First-principles data

[HSE06@PBE] Ge1 O3 Si1 (R-3), isolated sheet, 1 monolayer: computed minimum vertical band gap = 5.746 eV
[PBE] nickel monoaluminide (NiAl) (P2_13), (001) facet, slab thickness = 9.3 Å: average DOS within approximately ±0.2 eV of the Fermi level = 0.373 states/eV per atom